First-principles data

r2SCAN+rVV10 predicts that a Ga atom (bonded to 3 C, and to O of the surface) of intact adsorbed GaMe3 on bare monoclinic-phase ZrO2 (-111) substrate (adsorption density 0.75 nm⁻²) has a shortest bond length Ga-C of 1.98 Å, a longest bond length Ga-C of 2.01 Å, a bond length Ga-O (to the surface) of 2.01 Å and a height above the adsorbate-free surface's top heavy atom of 1.4 Å.